Simulation summary

| Compound | Space group | Functional | Absorption of a small sphere in water (400 to 700 nm) [μm²/μm³] | Absorption of a small sphere in water (700 to 1350 nm) [μm²/μm³] |
|---|---|---|---|---|
| Fe2CoAl | P4mm | r²SCAN | 12 | 4.0 |
| Mg2AgIn3 | Pmm2 | r²SCAN | 7.4 | 1.6 |
| WPd2Pt3 | P2/m | r²SCAN | 10 | 2.8 |
| Mg3Ag3Zn2 | Immm | r²SCAN | 11 | 3.1 |
| PtCuZn6 | R-3m | r²SCAN | 16 | 3.8 |
| SrRh12Si6 | R-3m | r²SCAN | 17 | 6.3 |
| PtIn5 | P21/m | r²SCAN | 9.7 | 2.2 |
| Ir2Zn6Ga | C2/m | r²SCAN | 15 | 6.2 |
| Hf4Pd15Al | P4/mmm | r²SCAN | 7.5 | 1.9 |
| BaCaPt2As2 | P-3m1 | r²SCAN | 26 | 5.0 |
| MgMoRu2 | Fm-3m | r²SCAN | 5.6 | 2.0 |
| TiNb2Ga2 | P4/mbm | r²SCAN | 13 | 5.9 |
| ScIrCuSi2 | I-4m2 | r²SCAN | 20 | 5.9 |
| Pd9AlSn2 | P4/mmm | r²SCAN | 13 | 3.0 |
| RuRh3Al4 | Pmmm | r²SCAN | 17 | 7.3 |
| TiSn | Pnma | r²SCAN | 15 | 5.8 |
| BaIr4Bi12 | Im-3 | r²SCAN+rVV10 | 11 | 2.8 |
| MgCu2-type CeOs2 | - | r²SCAN | 10 | 2.8 |
| Au2CuAl | Cm | r²SCAN | 20 | 3.5 |
| HfRh3Zn2 | P-3m1 | r²SCAN | 14 | 5.0 |
| LaZr2Pt2 | I4/mmm | r²SCAN | 19 | 6.2 |
| La3Rh3Bi4 | I-43d | r²SCAN+rVV10 | 15 | 7.5 |
| SrPd4Ge12 | Im-3 | r²SCAN | 13 | 4.4 |
| Sr2Rh3PdGa4 | P-4m2 | r²SCAN | 22 | 4.7 |